aluminium tetraoxycarbide (Cmc21) by r²SCAN => EFG tensor eigenvalue Vzz for C 0.46 ×10²¹ V/m², asymmetry parameter η of the C EFG tensor 0.15
CaY2Co (P4/mmm) by r²SCAN => ⟨V_Bader⟩(Ca) 21.0 Å^3, ⟨V_Bader⟩(Y) 29.2 Å^3, ⟨V_Bader⟩(Co) 31.8 Å^3